Computed values

DFT-r2SCAN gives a (001)-oriented intermetallic CrPd₂Au₆ surface (space group C2/m, No. 12) (6.1 Å thick film) (remark: not the ground state) a surface energy of 1.3 J/m2.
vdW-DF3-opt2 gives a (110)-oriented intermetallic ScHfIrCu surface (space group F4̄3m, No. 216) (4.5 Å thick film) (remark: doubtful: it includes the strain energy of another functional's geometry) a surface energy of 1.6 J/m2.
HSE12s+SOC gives a (100) slab of calcium palladium platinum germanide (CaPdPtGe₂) (space group I4̄m2, No. 119) (8.6 Å thick film) (remark: doubtful: it includes the strain energy of another functional's geometry) a surface energy of 1.0 J/m2.
DFT-r2SCAN gives the (110) surface of Sr3PbTe4 (space group P4/mmm) (13.1 Å film) a surface energy of 0.3 J/m2.
PET-OMat-S (machine-learned potential) gives a (010) slab of zinc tungsten oxide (ZnWO₄) (space group P2₁/c, No. 14) (7.0 Å thick film) a surface energy of 0.6 J/m2.
DFT-PBEsol gives the (100) surface of Pb4S3Se (space group Pmmn) (8.4 Å film) a surface energy of 0.3 J/m2.
MACE-MPA-0 (machine-learned potential) gives a (100)-oriented intermetallic BaAg₂Al₂ surface (space group I4/mmm, No. 139) (4.4 Å thick film) a surface energy of 0.7 J/m2.
DFT-PBEsol predicts that a (110)-oriented intermetallic NbPt₂ surface (space group I4/mmm, No. 139) (11.9 Å thick film) has a surface energy of 1.9 J/m2.
r²SCAN+D3(BJ)-ATM gives a (001)-oriented intermetallic Ti₅Ir₆Zn surface (space group Immm, No. 71) (6.2 Å thick film) a surface energy of 2.8 J/m2.
PET-MAD-S 1.6 (machine-learned potential) gives a (112̄0)-oriented Al₃BN₂P₂ surface (space group P3m1, No. 156) (4.9 Å thick film) a surface energy of 1.0 J/m2.
DFT-PBEsol predicts that a (110)-oriented intermetallic ZnSnBi₂ surface (space group I4̄2d, No. 122) (4.6 Å thick film) has a surface energy of 0.4 J/m2.
r²SCAN+rVV10 gives a (100)-oriented intermetallic LaNiRhSn₂ surface (space group P4/nmm, No. 129) (8.8 Å thick film) a surface energy of 1.4 J/m2.
r²SCAN+SOC gives a (001)-oriented intermetallic V₂Rh₃ surface (space group Immm, No. 71) (6.9 Å thick film) a surface energy of 2.3 J/m2.
rev-vdW-DF2 gives a (112̄0)-oriented CsIBr₂ surface (space group R3̄m, No. 166) (6.4 Å thick film) (remark: doubtful: it includes the strain energy of another functional's geometry) a surface energy of 0.1 J/m2.
rMS-RPBEl predicts that a (100)-oriented intermetallic CaMg₅Ag₂ surface (space group Immm, No. 71) (9.0 Å thick film) (remark: doubtful: it includes the strain energy of another functional's geometry) has a surface energy of 0.7 J/m2.
DFT-HSE06 gives a (110)-oriented intermetallic Mg₃Sc₄Cu surface (space group P4/mmm, No. 123) (4.6 Å thick film) (remark: doubtful: it includes the strain energy of another functional's geometry) a surface energy of 1.1 J/m2.
HISS predicts that the (11-20) surface of YInSe2 (space group R3m) (6.1 Å film) (remark: doubtful: it includes the strain energy of another functional's geometry) has a surface energy of 0.6 J/m2.
DFT-HSE06 gives a (112̄0)-oriented intermetallic IrCu₃Al₆ surface (space group P3m1, No. 156) (6.2 Å thick film) (remark: doubtful: it includes the strain energy of another functional's geometry) a surface energy of 1.4 J/m2.
DFT-PBEsol gives a (100)-oriented intermetallic BaScAu surface (space group P4/nmm, No. 129) (12.0 Å thick film) a surface energy of 0.8 J/m2.
WC predicts that a (010)-oriented intermetallic RhPd₅ surface (space group Cmmm, No. 65) (11.6 Å thick film) (remark: doubtful: it includes the strain energy of another functional's geometry) has a surface energy of 1.9 J/m2.
DFT-HSE06 predicts that a (101̄0) slab of scandium nickel gallium germanide (Sc₃NiGa₃Ge₂) (space group P6̄2m, No. 189) (17.2 Å thick film) (remark: doubtful: it includes the strain energy of another functional's geometry) has a surface energy of 1.0 J/m2.
DFT-r2SCAN predicts that a (112̄0)-oriented Zr₄CN₃ surface (space group P3̄m1, No. 164) (6.4 Å thick film) has a surface energy of 2.7 J/m2.
PBEsol+D3(BJ) gives a (100)-oriented MgLa₂SiO₆ surface (space group I4/m, No. 87) (8.0 Å thick film) (remark: doubtful: it includes the strain energy of another functional's geometry) a surface energy of 1.9 J/m2.
DFT-PBEsol gives a (110) slab of zirconium nitride (Zr₆N₅) (space group C2/m, No. 12) (4.6 Å thick film) a surface energy of 2.4 J/m2.
DFT-r2SCAN predicts that a (101) slab of copper zinc iodide (Cu₂ZnI₄) (space group I4̄2m, No. 121) (15.9 Å thick film) has a surface energy of 0.1 J/m2.
DFT-r2SCAN gives the (010) surface of Hf2TiIrO8 (space group Cmm2) (10.1 Å film) a surface energy of 1.1 J/m2.
SOGGA predicts that the (10-10) surface of Ti2Rh3Cu (space group P-3m1) (11.1 Å film) (remark: doubtful: it includes the strain energy of another functional's geometry) has a surface energy of 2.7 J/m2.
HSE12 predicts that a (010) slab of calcium silver antimonide (CaAgSb) (space group Pnma, No. 62) (9.1 Å thick film) (remark: doubtful: it includes the strain energy of another functional's geometry) has a surface energy of 0.8 J/m2.
PET-MAD-S 1.6 (machine-learned potential) predicts that a (110)-oriented intermetallic HfCu₄Zn₄ surface (space group I4/mmm, No. 139) (11.9 Å thick film) has a surface energy of 1.3 J/m2.
DFT-PBEsol gives the (100) surface of YCo2Ga2 (space group I4/mmm) (6.0 Å film) a surface energy of 2.0 J/m2.
DFT-r2SCAN predicts that a (100)-oriented ordered Ba₀.₇₅Sr₀.₂₅ surface (space group C2/m, No. 12) (15.3 Å thick film) has a surface energy of 0.3 J/m2.
DFT-r2SCAN gives a (101)-oriented intermetallic Mo₄Rh₅Zn surface (space group P4/mmm, No. 123) (8.1 Å thick film) a surface energy of 2.8 J/m2.